Computed values

Compound; Space group; System; Theory; Result
RhBr2Cl; Fddd, no. 70; -; HSE06 hybrid DFT; theoretical minimum direct band gap 2.95 eV
KCd3InO5; P2/m, no. 10; -; r2SCAN meta-GGA; theoretical minimum direct band gap 0.62 eV
CaZrO3; R3c, no. 161; -; r2SCAN meta-GGA; magnetic moment 0.0 Bohr magnetons per atom
Nb9Rh; P4/m; -; DFT (PBE); volume per atom 18 Å3/atom
Cr2O4F; C2/c, no. 15; -; DFT (PBE); formation enthalpy -2.0 eV per atom
LaMnO(BO3); Pnma, no. 62; double counting: following, kelvin: 600; PBEsol+DMFT at 600 K, paramagnetic; "paramagnetic DFT+DMFT gap 3.7 eV; max. long-lived local moment m_z (DMFT, PM phase) 4.8 μB; largest instantaneous local magnetic moment along one axis from DMFT 4.85 μB"
Ni4O5; P-3m1, no. 164; -; r2SCAN meta-GGA; "mass per unit volume 5.70 g cm⁻³; energy above the convex hull of competing phases 147 meV atom⁻¹; cohesive energy (E_coh) 4.63 eV per atom; N(E_F) 0.36 per eV per atom"
Zn2GeTe4; I-42m, no. 121; -; HSE06 hybrid DFT; theoretical minimum direct band gap 1.62 eV
high-temperature BaSiO3; -; -; HSE06 hybrid DFT; volume per atom 16 Å3/atom
Rb2MnO3; Cmcm, no. 63; -; r2SCAN+U; "largest atomic magnetic moment 2.41 μB; J_s 0.00 T; E(lowest non-FM order) − E(FM) -12 meV per magnetic atom"
K2PtC2; P63/mmc, no. 194; -; r2SCAN meta-GGA; "shear modulus 18 GPa; E-modulus 47 GPa"
CsTlTe2; I4/mcm, no. 140; -; HSE06 hybrid DFT; magnetic moment 0.0 Bohr magnetons per atom